DFT results

C3Hf2Ta2 [No. 2], neutral C_i defect, 35-site supercell, all Δμ = 0 relative to the elemental phases by DFT (PBEsol) (remark: doubtful: it relaxed to a cell whose proportions differ from the given one's by over 8%) => ΔEf -1.07 eV
Ag3O [P-31m] by HSEsol => calculated bandgap energy 0.00 eV